Measurements on ZrO2 (phase not stated) find an electron affinity of 2.4 eV. According to HSE06@PBE, the (001) surface of monoclinic ZrO2 (P21/c) (7.8 Å film) has an E<sub>vac</sub> − E<sub>CBM</sub> of 2.55 eV.
According to rSCAN, P<sub>Si</sub> (site 3 of 5) in GeSi<sub>5</sub> (P2/m) (1 in 20) has a calculated largest energy gap near the Fermi level of 0.450 eV and a calculated highest occupied to lowest unoccupied eigenvalue gap of 0.000 eV.
At the HSE03 level, ZrTiSi2N4O2 (P1) shows a calculated E<sub>g</sub> of 3.85 eV.
According to GGA-PBEsol, TaNbCS (Imm2) has a calculated E<sub>g</sub> of 0.00 eV.
According to GGA-PBEsol, S substituting for P in Ga2NP (R3m) (1 in 7) has an electronic DOS in a window of about ±0.4 eV centered on the Fermi energy of 0.085 states/eV per atom.
According to GGA-PBEsol, the (0001) surface of α-quartz GeO2 (P3221) (7.6 Å film) has a surface energy per unit area of 0.84 J/m2.
At the MACE-MPA-0 (machine-learned potential) level, the (111) surface of antifluorite Na<sub>2</sub>S (Fm-3m) (3.8 Å film) shows a surface energy per unit area of 0.32 J/m2.
At the GGA-PBEsol level, Sc3Ga2N5 (I4/mmm) shows a volume of 10.6 Å³ per atom.
At the GGA-PBEsol level, a neutral Zr vacancy (site 1 of 3) in Zr6AlSiC4 (P-6m2) (36-atom cell) shows an electronic DOS in a window of about ±0.4 eV centered on the Fermi energy of 0.329 states/eV per atom.
Measurements on SiO2 (phase not stated) find an electron affinity of 0.9 eV. According to PW91, the (100) surface of low cristobalite (SiO<sub>2</sub>) (7.6 Å film) has an E<sub>vac</sub> − E<sub>CBM</sub> of 2.55 eV.
According to GGA-PBE, Zn<sub>Sn</sub><sup>0</sup> in Cu<sub>2</sub>ZnSnS<sub>4</sub> (copper zinc tin sulfide) (I-42m) (32-atom cell) (remark: doubtful: the moment doesn't fit the electron count, so bands are partly filled on this k-mesh) has a calculated largest energy gap near the Fermi level of 0.484 eV and a calculated highest occupied to lowest unoccupied eigenvalue gap of 0.000 eV.
According to LDA, Sn<sub>4</sub>Ge<sub>4</sub>SSe<sub>5</sub>Te<sub>2</sub> (Pm) (remark: doubtful: it includes the strain energy of another functional's geometry) has an E<sub>mix</sub> (ref. Ge<sub>8</sub>SSe<sub>5</sub>Te<sub>2</sub> and Sn<sub>8</sub>SSe<sub>5</sub>Te<sub>2</sub>, both Pm) of 17.91 meV per atom.